Simulation summary

3C-SiC (No. 216), Sr(Si), charge state +2, 2 unpaired electrons by DFT-PBEsol (remark: its small supercell probably lowers the symmetry; from a small supercell, whose images affect the defect strongly) -> distance from Sr to C (the nearest C) 2.31 Å, stretching force constant between Sr and C (the nearest C) 7.3 eV/Å², distance from Sr to C (the 2nd to 3rd nearest C) 2.33 Å, stretching force constant between Sr and C (the 2nd to 3rd nearest C) 7.2 eV/Å², distance from Sr to C (the 4th nearest C) 2.36 Å, stretching force constant between Sr and C (the 4th nearest C) 6.7 eV/Å²